{"compound": "Sn2Ge2SeTe3", "space_group": "Pm, No. 6", "method": "rev-vdW-DF2", "formation energy [eV/atom]": -0.20}
{"compound": "In2GeSiO7", "space_group": "Cm, No. 8", "method": "r²SCAN", "remark": "doubtful: it includes the strain energy of another functional's geometry", "formation energy [eV/atom]": -2.19}
{"compound": "Ti2AlLiO6", "space_group": "Pmm2, No. 25", "method": "SevenNet-l3i5 (machine-learned potential)", "formation energy [eV/atom]": -2.72}
{"compound": "Ni2GeSi", "space_group": "Pmc21", "method": "r²SCAN", "remark": "doubtful: it includes the strain energy of another functional's geometry", "formation energy [eV/atom]": -0.35}
{"compound": "YPb2", "space_group": "Cmce", "method": "r2SCAN+rVV10", "remark": "doubtful: it includes the strain energy of another functional's geometry", "formation energy [eV/atom]": -0.42, "expt.": "YPb2 (phase not stated): formation enthalpy -111.7 kJ/mol (direct isoperibol calorimetry)"}
{"compound": "GeSi4C", "space_group": "P3m1", "method": "GGA-PBEsol", "formation energy [eV/atom]": 0.30}
{"compound": "MgHg2SnO5", "space_group": "P3m1", "method": "r2SCAN+D3(BJ)", "formation energy [eV/atom]": -1.10}
{"compound": "Ni2RuCo", "space_group": "C2/m, No. 12", "method": "r²SCAN", "remark": "doubtful: it includes the strain energy of another functional's geometry", "formation energy [eV/atom]": 0.13}